According to r²SCAN-D4//ωB97X-D3(BJ), gas-phase AuH homolysis to Au and H (remark: not checked against measurements) has a bond dissociation energy at 0 K of 3.23 eV.
According to PBE0-D3(BJ)//ωB97X-D3(BJ), the VI3 + I channel of gas-phase VI4 dissociation (remark: not checked against measurements) has a bond dissociation energy at 0 K of 1.79 eV.
At the B2GP-PLYP-D3(BJ)//ωB97X-D3(BJ) level, the gas-phase dissociation CBrI3 → CI3 + Br (remark: not checked against measurements) shows a bond dissociation energy at 0 K of 2.20 eV.
According to ωB97M-V//ωB97X-D3(BJ), the gas-phase dissociation FeCp(NH2) → FeCp + NH2 (remark: not checked against measurements; a ground state's spin is unsure) has a bond dissociation energy at 0 K of 3.77 eV.
At the ωB97M-V//ωB97X-D3(BJ) level, the SiFI2 + Br channel of gas-phase SiFBrI2 dissociation (remark: not checked against measurements) shows a bond dissociation energy at 0 K of 3.78 eV.
According to CCSD(T)//ωB97X-D3(BJ), the RhH2 + Cl channel of gas-phase RhH2Cl dissociation (remark: not checked against measurements; a species has a lower, rearranged form) has a bond dissociation energy at 0 K of 3.15 eV.
According to PBE0-D3(BJ)//ωB97X-D3(BJ), the Te(SiH3) + H channel of gas-phase TeH(SiH3) dissociation (remark: not checked against measurements) has a bond dissociation energy at 0 K of 2.65 eV.
At the ωB97M-V//ωB97X-D3(BJ) level, the gas-phase dissociation BiOCl → BiCl + O (remark: not checked against measurements) shows a bond dissociation energy at 0 K of 3.26 eV.
According to PBE0-D3(BJ)//ωB97X-D3(BJ), the gas-phase dissociation GaMe(NMe2)2 → GaMe(NMe2) + NMe2 (remark: not checked against measurements) has a bond dissociation energy at 0 K of 3.04 eV.
At the ωB97M-V//ωB97X-D3(BJ) level, the gas-phase dissociation Zn(CF3) → Zn + CF3 (remark: not checked against measurements) shows a bond dissociation energy at 0 K of 0.74 eV.
At the ωB97M-V//ωB97X-D3(BJ) level, the WOF + F channel of gas-phase WOF2 dissociation (remark: not checked against measurements) shows a bond dissociation energy at 0 K of 6.20 eV.
At the CCSD(T)//ωB97X-D3(BJ) level, the gas-phase dissociation InHMe → InH + CH3 (remark: not checked against measurements) shows a bond dissociation energy at 0 K of 1.06 eV.
According to B2GP-PLYP-D3(BJ)//ωB97X-D3(BJ), the Sn(OH)2 + Cl channel of gas-phase SnCl(OH)2 dissociation (remark: not checked against measurements) has a bond dissociation energy at 0 K of 1.71 eV.
At the CCSD(T)//ωB97X-D3(BJ) level, the HfBr + Cl channel of gas-phase HfClBr dissociation (remark: not checked against measurements) shows a bond dissociation energy at 0 K of 5.19 eV.
According to r²SCAN-D4//ωB97X-D3(BJ), the gas-phase dissociation GeMe(CF3) → Ge(CF3) + CH3 (remark: not checked against measurements) has a bond dissociation energy at 0 K of 2.65 eV.
According to ωB97M-V//ωB97X-D3(BJ), the WOF + O channel of gas-phase WO2F dissociation (remark: not checked against measurements) has a bond dissociation energy at 0 K of 7.03 eV.
According to PBE0-D3(BJ)//ωB97X-D3(BJ), the gas-phase dissociation ZrH2Cl2 → ZrH2Cl + Cl (remark: not checked against measurements; a structure keeps a stray imaginary mode) has a bond dissociation energy at 0 K of 5.17 eV.
According to r²SCAN-D4//ωB97X-D3(BJ), the gas-phase dissociation CoCl2(NHMe2) → CoCl2 + HNMe2 (remark: not checked against measurements) has a bond dissociation energy at 0 K of 1.33 eV.
According to B2GP-PLYP-D3(BJ)//ωB97X-D3(BJ), the gas-phase dissociation BMe(NH2) → BMe + NH2 (remark: not checked against measurements) has a bond dissociation energy at 0 K of 4.64 eV.
At the B2GP-PLYP-D3(BJ)//ωB97X-D3(BJ) level, the gas-phase dissociation GeF2Cl → GeFCl + F (remark: not checked against measurements) shows a bond dissociation energy at 0 K of 3.03 eV.
According to PBE0-D3(BJ)//ωB97X-D3(BJ), the gas-phase dissociation Zr(OiPr) → Zr + OiPr (remark: not checked against measurements; an atom's spin-orbit lowering may be too small) has a bond dissociation energy at 0 K of 4.82 eV.
At the r²SCAN-D4//ωB97X-D3(BJ) level, the YO + Cl channel of gas-phase YOCl dissociation (remark: not checked against measurements) shows a bond dissociation energy at 0 K of 4.75 eV.
At the PBE0-D3(BJ)//ωB97X-D3(BJ) level, gas-phase PbF homolysis to Pb and F (remark: not checked against measurements; an atom's spin-orbit lowering may be too small) shows a bond dissociation energy at 0 K of 4.03 eV.
According to B2GP-PLYP-D3(BJ)//ωB97X-D3(BJ), the gas-phase dissociation Ti(CF3)(OMe)3 → Ti(CF3)(OMe)2 + OCH3 (remark: not checked against measurements) has a bond dissociation energy at 0 K of 4.32 eV.